DFT results

O-adsorbed Ir(111) (θ = 23.6 O/nm², initially adsorbate-free surface), reaction O(g) → O(surface), 0.76 nm² cell | RPBE//r2SCAN+rVV10 (remark: r2SCAN+rVV10 missed its lab check; a rebuilt layer, which a real surface needn't reach; r2SCAN+rVV10's magnetism here may be an artefact) | mean reaction energy (from zero up to this coverage): -3.52 eV
H-terminated Ge(110) surface, one H atop each top Ge atom, after Br substitution of 8.8 H nm⁻², reaction H(surface) + HBr(g) → Br(surface) + H2(g), 1.36 nm² cell | HSE06//r2SCAN+rVV10 (remark: r2SCAN+rVV10 missed its lab check on metals; a rebuilt layer, which a real surface needn't reach) | mean reaction energy (from zero up to this coverage): -0.36 eV | mean reaction energy (from 6.6 per nm² up to this coverage): -0.08 eV
H-adsorbed Ru(10-10) (θ = 8.7 H/nm², initially adsorbate-free surface), reaction 1/2 H2(g) → H(surface), 0.92 nm² cell | RPBE//r2SCAN+rVV10 (remark: r2SCAN+rVV10 missed its lab check; its electronic state is in doubt; r2SCAN+rVV10's magnetism here may be an artefact) | mean reaction energy (from zero up to this coverage): -0.45 eV | mean reaction energy (from 6.5 per nm² up to this coverage): -0.46 eV
initially unpassivated HfN(100) with fluorine adsorbed to an areal density of 7.4 atoms/nm², reaction 1/2 F2(g) → F(surface), 0.81 nm² cell | RPBE//r2SCAN+rVV10 (remark: not checked against measurements; r2SCAN+rVV10's magnetism here may be an artefact) | mean reaction energy (from zero up to this coverage): -4.75 eV | mean reaction energy (from 4.9 per nm² up to this coverage): -4.40 eV